We ran r2SCAN+rVV10 on tetragonal TaNb2Sn in P4/nmm and found that its D_calc is 10.66 g/cm3, its decomposition energy (negative if stable) is 197 meV atom⁻¹, its cohesive energy of the solid is 6.35 eV/atom and its Fermi-level density of states is 0.86 per eV per atom.
We ran r2SCAN on hexagonal Ga4SeS3 in P63/mmc and found that its D_calc is 3.98 g/cm3, its decomposition energy (negative if stable) is 4 meV atom⁻¹ and its cohesive energy of the solid is 3.58 eV/atom.
When rhombohedral CaTb3Y12N16 in R3m is calculated with r2SCAN, the D_calc is 6.36 g/cm3, the decomposition energy (negative if stable) is 16 meV atom⁻¹ and the Fermi-level density of states is 0.19 per eV per atom.
When CaScHf3N5 in R3m is calculated with r2SCAN, the D_calc is 9.51 g/cm3, the decomposition energy (negative if stable) is 6 meV atom⁻¹, the cohesive energy of the solid is 6.87 eV/atom and the Fermi-level density of states is 0.19 per eV per atom.
When UZr2C3 in Fddd is calculated with r2SCAN, the D_calc is 9.14 g/cm3, the decomposition energy (negative if stable) is 4 meV atom⁻¹, the cohesive energy of the solid is 7.38 eV/atom and the Fermi-level density of states is 0.54 per eV per atom.
We ran r2SCAN+rVV10 on trigonal MoONH in P3m1 and found that its D_calc is 5.62 g/cm3, its decomposition energy (negative if stable) is -47 meV atom⁻¹ and its cohesive energy of the solid is 5.19 eV/atom.
We ran r2SCAN on monoclinic La5NSe4 in C2/m and found that its D_calc is 6.43 g/cm3, its decomposition energy (negative if stable) is 42 meV atom⁻¹, its cohesive energy of the solid is 5.53 eV/atom and its Fermi-level density of states is 0.45 per eV per atom.
When monoclinic TaSe2Br2 in C2/m is calculated with r2SCAN+D4, the D_calc is 6.35 g/cm3.